First-principles data

DD-RSH-CAM gives a substitutional Ga impurity in diamond cubic Si (Fd-3m, no. 227) (remark: this charge state isn't settled) a d_min(Ga–Si), q = +1 of 2.37 Å and a Ga displacement from the ideal lattice site, charge state +1 of 0.05 Å.